Computed values

With r2SCAN, we obtain for gallium impurity at the CSL Σ5 (210)[001] symmetric tilt boundary in fcc aluminum (segregation site: most open Al, boundary area per solute atom = 0.89 nm²) (remark: this method missed its lab check) a segregation energy ΔE$_{seg}$ from a bulk Al substitutional site (negative if bound) of -0.15 eV.
Calculations on Ti at the Al(111)/Ti-terminated TiN(111) coincidence interface (solute on the most open Al site, one per 0.90 nm², 13:12 cell match, 16.1° rotation, TiN strain -1.7% and -1.7%) with r2SCAN (remark: not checked against measurements; an idealized interface, with no sites tried inside the TiN; may depend on the cell's size) yield a segregation energy ΔE$_{seg}$ from a bulk Al substitutional site (negative if bound) of 0.99 eV.